DFT results

one Mn atom on free-standing monolayer 1H-MoTe2 with one Mo vacancy by RPBE on r2SCAN+rVV10 geometries (remark: not checked against measurements; a trap on the path costs more to leave; leaving the opening costs more) => through-sheet diffusion barrier from where the atom lands 0.36 eV
amorphous InGaZnO4 (cooled at 3 K/ps), O atom (bonded to 3 In; 3.73 Å from the defect) at interstitial H (charge -1; as H on metal; nearest metals In at 1.8 Å, Zn at 1.9 Å, Zn at 2.1 Å, Zn at 2.3 Å and In at 3.2 Å) by r2SCAN (remark: not checked against measurements; a learned potential made the glass; usually not the lowest form at this charge; includes a lasting rearrangement of the glass; without the cell's charged background, about 0.2 eV higher per unit of positive charge; with the core hole its sign may differ) => initial-state O 1s binding energy relative to the average for oxygen in the defect-free film -0.48 eV, defect-induced initial-state shift in the O 1s binding energy of the same atom 0.09 eV
substrate-free Hf0.5Zr0.5O2 film with a thickness of 8 cation layers, cut parallel to the (011) plane of the polar Pca21 crystal, polar axis: c, ordering: alternate Hf and Zr planes, cell area: 37 Å², adsorbed per face: 1 H2O/cell, positive-to-negative face transfer: 1 H⁺/cell by r2SCAN+rVV10 (remark: not checked against measurements) => average Bader charge per cation in cation layer 1 from the P+ surface 2.62 e, average Bader charge per cation in cation layer 2 from the P+ surface 2.65 e, average Bader charge per cation in cation layer 3 from the P+ surface 2.66 e, average Bader charge per cation in cation layer 4 from the P+ surface 2.67 e, average Bader charge per cation in cation layer 5 from the P+ surface 2.67 e, average Bader charge per cation in cation layer 6 from the P+ surface 2.67 e
amorphous SiO2 with 4.1 OH per 100 Å² of surface, Mo(CO)6 adsorbed on a full inhibitor layer of trimethoxy(phenyl)silane (bound by SiPh(OMe)3 + H* → SiC8H11O2* + CH4O; 2.1 per nm²), surface cell area 1.45 nm², p = 10 Pa by transition-state theory on ωB97M-V//r2SCAN+rVV10 (remark: not checked against measurements; one patch of a glass that a learned potential made; the slab has a lower form; with estimated vibrations) => log10 of the equilibrium fractional coverage of the molecular (non-dissociated) precursor state at 250 °C, ignoring its reactions -7.0
gas-phase dissociative electron attachment e⁻ + GaMe2(OCH2CF3) → GaMe2 + OCH2CF3⁻ by r2SCAN-D4//ωB97X-D3(BJ) (remark: not checked against measurements) => thermochemical onset at 0 K 1.74 eV
SiO2 on fully strained Si0.75Ge0.25(001) (a∥ = a_Si), Si dangling bond (backed by two Si and one Ge, a model of the Pb1 centre) near the interface, 1.0 Å into the Si0.75Ge0.25 from interface 1, total charge 0, reaction: Si• + HCl → Si-Cl + H by HISS (remark: one path at one site in one model; a route with other bond changes is lower; not checked against measurements) => barrier for the forward reaction 1.74 eV, barrier height for the reverse reaction 0.51 eV
silicon adatom on the mixed rhodium–silicon termination of MnP-type RhSi(101), surface atoms displaced to the lowest-energy structure found in the as-cut cell by PBEsol (remark: the same calculation in r2SCAN missed its lab check on pure metals' adatoms; a lower path may exist) => activation energy for migration across [010] 0.87 eV, Ea of diffusion ⊥ [010], formation energy included, stoichiometric crystal at 300 °C 1.88 eV
the aqueous reaction H2O2 + Si(OH)(SiH3)2(OSiH3) → H2O + Si(OH)(SiH3)(OSiH3)2, undissociated molecules at 1 mol/L in pure water, no explicit solvent by ωB97M-V/SMD//B3LYP-D4 (remark: checked against only a few measurements) => ΔrG(25 °C) -546.3 kJ mol⁻¹, electronic energy of reaction -563.4 kJ mol⁻¹